Simulation summary

WC gives Sr3Ca3Zn2 in P2/m (remark: doubtful: it includes the strain energy of another functional's geometry) a ΔE relative to the Pmma configuration of -1.701 meV/atom.